Simulation summary

ZrO₂, tetragonal, S.G. P42/nmc, 3.12% of cation sites occupied by Sn (relaxed lattice parameters and positions (zero stress), one Zr₃₁SnO₆₄ SQS, no configurational averaging) was studied in r2SCAN+rVV10 (remark: not checked against measurements), where its Hill bulk modulus equals 189 GPa and its Hill shear modulus equals 74 GPa.
Within HSE06, Bi-substituted polar orthorhombic ZrO₂ with Bi on 6.25% of cation sites and 1.56% of the O sites vacant to compensate it (relaxed lattice parameters and positions (zero stress), one Zr₃₀Bi₂O₆₃ SQS, no configurational averaging) (remark: not checked against measurements) is found to have a Hill bulk modulus of 190 GPa and a Hill shear modulus of 98 GPa.
Within r2SCAN+rVV10, Hf₀.₇₅Zr₀.₂₅O₂ (Pca2₁) (relaxed lattice parameters and positions (zero stress), one Hf₂₄Zr₈O₆₄ SQS, no configurational averaging) (remark: not checked against measurements) is found to have a Hill bulk modulus of 226 GPa and a Hill shear modulus of 119 GPa.
Within LDA, Pb-substituted polar orthorhombic HfO₂ with Pb on 3.12% of cation sites and 1.56% of the O sites vacant to compensate it (relaxed lattice parameters and positions (zero stress), one Hf₃₁PbO₆₃ SQS, no configurational averaging) (remark: not checked against measurements) is found to have a Hill bulk modulus of 221 GPa and a Hill shear modulus of 113 GPa.
tetragonal (P42/nmc) HfO2 with Y on 12.5% of the cation sites and compensating vacancies on 3.12% of the O sites, with the dopants filling adjacent cation planes in turn, normal to the polar phase's a axis (Hf₂₈Y₄O₆₂ supercell, zero stress) was studied in r2SCAN+rVV10 (remark: not checked against measurements; the tetragonal cell is distorted, and is tetragonal only on average), where its Hill bulk modulus equals 214 GPa and its Hill shear modulus equals 87 GPa.
Within LDA, Pca2_1 Hf₀.₅Zr₀.₅O₂:Ge with 3.12% Ge on the cation sublattice and 1.56% uncompensated O vacancies on the O sublattice (relaxed lattice parameters and positions (zero stress), one Zr₁₆Hf₁₅GeO₆₃ SQS, no configurational averaging) (remark: not checked against measurements) is found to have a Hill bulk modulus of 215 GPa and a Hill shear modulus of 108 GPa.
Within r2SCAN, polar orthorhombic (Pca21) Hf0.5Zr0.5O2 with Y on 3.12% of the cation sites, Ga on 3.12% of the cation sites and compensating vacancies on 1.56% of the O sites (stress-free, one quasi-random Hf15Zr15YGaO63 cell) (remark: not checked against measurements) is found to have a Hill bulk modulus of 205 GPa and a Hill shear modulus of 100 GPa.
the polar Pca2₁ phase of ZrO₂ with 6.25 cat.% La and 3.12 cat.% Mo (relaxed lattice parameters and positions (zero stress), one Zr₂₉La₂MoO₆₄ SQS, no configurational averaging) was studied in HSE06 (remark: not checked against measurements), where its Hill bulk modulus equals 178 GPa and its Hill shear modulus equals 89 GPa.
polar orthorhombic (Pca21) HfO₂ with Nb on 12.5% of the cation sites and N on 6.25% of the anion sites (relaxed lattice parameters and positions (zero stress), one Hf₂₈Nb₄O₆₀N₄ SQS, no configurational averaging) was studied in PBEsol (remark: not checked against measurements), where its Hill bulk modulus equals 222 GPa and its Hill shear modulus equals 112 GPa.
Pb-substituted polar orthorhombic HfO₂ with Pb on 6.25% of cation sites and 3.12% of the O sites vacant to compensate it (relaxed lattice parameters and positions (zero stress), one Hf₃₀Pb₂O₆₂ SQS, no configurational averaging) was studied in HSE06 (remark: not checked against measurements), where its Hill bulk modulus equals 187 GPa and its Hill shear modulus equals 103 GPa.
monoclinic (P21/c) HfO2 with Gd on 12.5% of the cation sites and Nb on 12.5% of the cation sites (stress-free, one quasi-random Hf24Gd4Nb4O64 cell) was studied in r2SCAN+rVV10 (remark: not checked against measurements), where its Hill bulk modulus equals 159 GPa and its Hill shear modulus equals 93 GPa.
Within HSE06, polar orthorhombic (Pca21) ZrO2 with La on 6.25% of the cation sites and compensating vacancies on 1.56% of the O sites (stress-free, one quasi-random Zr30La2O63 cell) (remark: not checked against measurements) is found to have a Hill bulk modulus of 191 GPa and a Hill shear modulus of 95 GPa.
Within PBEsol, Sc-substituted polar orthorhombic Hf₀.₂₅Zr₀.₇₅O₂ with Sc on 6.25% of cation sites and 1.56% of the O sites vacant to compensate it (relaxed lattice parameters and positions (zero stress), one Zr₂₃Hf₇Sc₂O₆₃ SQS, no configurational averaging) (remark: not checked against measurements) is found to have a Hill bulk modulus of 208 GPa and a Hill shear modulus of 99 GPa.
monoclinic (P21/c) Hf0.5Zr0.5O2 with Y on 18.8% of the cation sites and compensating vacancies on 4.69% of the O sites (stress-free, one quasi-random Hf13Zr13Y6O61 cell) was studied in r2SCAN+rVV10 (remark: not checked against measurements), where its Hill bulk modulus equals 179 GPa and its Hill shear modulus equals 86 GPa.
Within r2SCAN+rVV10, polar orthorhombic (Pca21) Hf0.5Zr0.5O2 with La on 3.12% of the cation sites, Sc on 3.12% of the cation sites and compensating vacancies on 1.56% of the O sites (stress-free, one quasi-random Hf15Zr15LaScO63 cell) (remark: not checked against measurements) is found to have a Hill bulk modulus of 209 GPa and a Hill shear modulus of 107 GPa.
Pr-substituted polar orthorhombic ZrO₂ with Pr on 6.25% of cation sites and 1.56% of the O sites vacant to compensate it (relaxed lattice parameters and positions (zero stress), one Zr₃₀Pr₂O₆₃ SQS, no configurational averaging) was studied in LDA (remark: not checked against measurements), where its Hill bulk modulus equals 211 GPa and its Hill shear modulus equals 98 GPa.
polar orthorhombic HfO₂ with Si substituting for 6.25% of the cations (relaxed lattice parameters and positions (zero stress), one Hf₃₀Si₂O₆₄ SQS, no configurational averaging) was studied in PBEsol (remark: not checked against measurements; uncertain, as one strain is very soft), where its Hill bulk modulus equals 189 GPa and its Hill shear modulus equals 87 GPa.
Within r2SCAN, orthorhombic Pca2_1 HfO₂:Y (6.25% of cation sites) with compensating vacancies on 1.56% and additional uncompensated vacancies on 3.12% of the O sites (relaxed lattice parameters and positions (zero stress), one Hf₃₀Y₂O₆₁ SQS, no configurational averaging) (remark: not checked against measurements; an electronic state is unsure) is found to have a Hill bulk modulus of 207 GPa and a Hill shear modulus of 106 GPa.
the polar Pca2₁ phase of Hf₀.₅Zr₀.₅O₂ with 12.5 cat.% Al and 12.5 cat.% Nb (relaxed lattice parameters and positions (zero stress), one Hf₁₂Zr₁₂Al₄Nb₄O₆₄ SQS, no configurational averaging) was studied in PBEsol (remark: not checked against measurements; uncertain, as one strain is very soft), where its Hill bulk modulus equals 141 GPa and its Hill shear modulus equals 79 GPa.
Be-substituted polar orthorhombic HfO₂ with Be on 9.38% of cation sites and 4.69% of the O sites vacant to compensate it (relaxed lattice parameters and positions (zero stress), one Hf₂₉Be₃O₆₁ SQS, no configurational averaging) was studied in LDA (remark: not checked against measurements; the polar phase is strongly distorted; a more distorted form of the stress-free polar phase is lower), where its Hill bulk modulus equals 209 GPa and its Hill shear modulus equals 88 GPa.
Within LDA, polar orthorhombic (Pca21) Hf0.5Zr0.5O2 with Gd on 6.25% of the cation sites, Ga on 6.25% of the cation sites and compensating vacancies on 3.12% of the O sites (stress-free, one quasi-random Hf14Zr14Gd2Ga2O62 cell) (remark: not checked against measurements) is found to have a Hill bulk modulus of 222 GPa and a Hill shear modulus of 94 GPa.
P42/nmc La:ZrO₂ (12.5% La on the cation sublattice, 3.12% compensating V_O on the O sublattice, dopants filling adjacent (010) cation planes in sequence, indexed in the polar-phase cell) (Zr₂₈La₄O₆₂ supercell, zero stress) was studied in r2SCAN+rVV10 (remark: not checked against measurements; the tetragonal cell is distorted, and is tetragonal only on average), where its Hill bulk modulus equals 200 GPa and its Hill shear modulus equals 77 GPa.
Within r2SCAN+rVV10, the polar Pca2₁ phase of Hf₀.₅Zr₀.₅O₂ with 12.5 cat.% La and 6.25 cat.% W (relaxed lattice parameters and positions (zero stress), one Hf₁₃Zr₁₃La₄W₂O₆₄ SQS, no configurational averaging) (remark: not checked against measurements) is found to have a Hill bulk modulus of 179 GPa and a Hill shear modulus of 83 GPa.
Within PBEsol, Ca-substituted polar orthorhombic Hf₀.₅Zr₀.₅O₂ with Ca on 9.38% of cation sites and 4.69% of the O sites vacant to compensate it (relaxed lattice parameters and positions (zero stress), one Zr₁₅Hf₁₄Ca₃O₆₁ SQS, no configurational averaging) (remark: not checked against measurements; a more distorted form of the stress-free polar phase is lower; uncertain, as one strain is very soft) is found to have a Hill bulk modulus of 193 GPa and a Hill shear modulus of 77 GPa.